amorphous Si3N4 with surface densities of 4.3 NH2 and 4.3 NH per nm², reaction N-H* + HBpin → N-B(pin)* + H2 (HBpin = pinacolborane), A = 1.16 nm², P = 10 Pa by transition-state theory on HSE06-D3(BJ)//r2SCAN+rVV10 (remark: not checked against measurements; its edge-sharing tetrahedra may be unusually reactive; one patch of a glass that a learned potential made; the slab has a lower form) -> log10 k_des (k_des in s⁻¹) for the gaseous product at 250 °C 12.4
a-SiO2 slab with 4.1 surface OH per nm², reaction O-H* + Ru(EtCp)2 → O-Ru(EtCp)* + EtCpH (Ru(EtCp)2 = bis(ethylcyclopentadienyl)ruthenium) at a full inhibitor layer of trimethoxy(phenyl)silane (bound by SiPh(OMe)3 + H* → SiC8H11O2* + CH4O; 2.1 per nm²), less one molecule per cell,, A = 1.45 nm², P = 10 Pa by transition-state theory on r2SCAN+rVV10 (remark: not checked against measurements; one patch of a glass that a learned potential made; the reference layer relaxed to a lower form; the slab has a lower form; with estimated vibrations) -> log10 k_des (k_des in s⁻¹) for the gaseous product at 250 °C -0.5, base-10 logarithm of the per-site forward rate in s⁻¹ at 250 °C, assuming no reverse reaction -11.3
a-Al2O3 slab with 7.2 surface OH per nm², reaction O-H* + MoO2Cl2 → O-MoO2Cl* + HCl at a full inhibitor layer of tris(dimethylamino)(methyl)silane (bound by SiMe(NMe2)3 + H* → SiC5H15N2* + C2H7N; 1.8 per nm²), less one molecule per cell,, A = 1.11 nm², P = 10 Pa by transition-state theory on r2SCAN+rVV10 (remark: not checked against measurements; one patch of a glass that a learned potential made; other bonds change too; the slab has a lower form; with estimated vibrations) -> log10 k_des (k_des in s⁻¹) for the gaseous product at 400 °C 10.5, log10 of the probability of reaction per gas-surface collision at 400 °C 0.0
Si(110) at 1 ML H coverage (one H on every top-layer Si), reaction Si-H* + SiH3Me → Si-SiH2Me* + H2 (SiH3Me = methylsilane), A = 1.25 nm², P = 10 Pa by transition-state theory on HSE06-D3(BJ)//r2SCAN+rVV10 (remark: not checked against measurements) -> log10 k_des (k_des in s⁻¹) for the gaseous product at 250 °C 11.4